With hybrid DFT (HSE06), we obtain for triclinic CdZnMg4Se6 [P1, No. 1] (remark: doubtful: it includes the strain energy of another functional's geometry) a mixing enthalpy with respect to Cc Mg2CdSe3 and Cc Mg2ZnSe3 of 2.631 meV per atom.